## cubic boron phosphide, $\mathrm{Bi_{P}}$
r2SCAN with HSE06 band edges results
only stable charge: 0.00 e

## Ge$_{4}$Se$_{3}$S in No. 2, $\mathrm{Sn_{Ge}}$, ordered alloy, Wyckoff position 2i with 1 S and 2 Se neighbors at an average distance of 2.53 Å
DFT-HSE06 results
only stable charge: 0.00 e